First-principles data

Hf-N scission by HF2⁻ at an oxidized Hf nitride surface (aqueous, cluster model Hf(OH)3-NH2), 3 added explicit waters, c(etchant) = 1 mol/L, via initial addition of the new group to the metal
functional: PBE0-D3(BJ)/SMD//B3LYP-D4
remark: this method missed its lab check; includes the metal's uptake of water; the metal may hold too few waters
relative free energy of the product complex (PC) at 25 °C, with the sum of the isolated reactants set to zero: -156.6 kJ mol⁻¹

cleavage of the In–N bond by HF in water for the InCl2(H2O)-NH2 cluster model of InN, 3 added explicit waters, c(etchant) = 1 mol/L, via initial addition of the new group to the metal
functional: PBE0-D3(BJ)/SMD//B3LYP-D4
remark: this method missed its lab check; includes the metal's uptake of water; the metal may hold too few waters
relative free energy of the product complex (PC) at 25 °C, with the sum of the isolated reactants set to zero: -3.2 kJ mol⁻¹